According to r2SCAN, NpMn2Si2 (space group I4/mmm) has a density of 7.89 g/cc, a formation energy ΔE_cp relative to the most competing phases of -122 meV atom⁻¹, a cohesive energy of 4.60 eV/atom and a N(E_F) of 0.28 per eV per atom.

According to PBE, Si3B4O12 (space group R3) has a density of 1.03 g/cc, a formation energy ΔE_cp relative to the most competing phases of 32 meV atom⁻¹ and a cohesive energy of 6.54 eV/atom.

At the r2SCAN level, K2LaNbO5 (space group P4/nmm) shows a density of 4.18 g/cc and a cohesive energy of 5.79 eV/atom.

According to PBEsol, NaAlCrF6 (space group Pc) has a density of 3.37 g/cc.

According to r2SCAN, DyPtGe2 (space group Immm) has a density of 10.86 g/cc, a formation energy ΔE_cp relative to the most competing phases of -9 meV atom⁻¹ and a N(E_F) of 0.26 per eV per atom.

According to r2SCAN, MnNbGe (space group P-62m) has a density of 7.93 g/cc, a formation energy ΔE_cp relative to the most competing phases of -65 meV atom⁻¹, a cohesive energy of 4.95 eV/atom and a N(E_F) of 0.57 per eV per atom.

At the r2SCAN+rVV10 level, ThMg2Br6 (space group P3m1) shows a density of 5.02 g/cc, a formation energy ΔE_cp relative to the most competing phases of 3 meV atom⁻¹ and a cohesive energy of 3.79 eV/atom.

At the r2SCAN+rVV10 level, SrLu2O2F4 (space group P21/c) shows a density of 7.28 g/cc, a formation energy ΔE_cp relative to the most competing phases of 13 meV atom⁻¹ and a cohesive energy of 6.48 eV/atom.